Fe$_5$Co$_3$B$_8$ (Cm), $\mathrm{Zn_{Co}}$ defect (site 1 of 2), 1/6 substitution | DFT-r2SCAN (remark: doubtful) | density of states within about 0.4 eV of the Fermi level: 0.528 states/eV per atom | spin polarisation near the Fermi level: -25.88 % | net spin moment of the cell: 15.6 μB | largest spin moment on one atom: 2.282 μB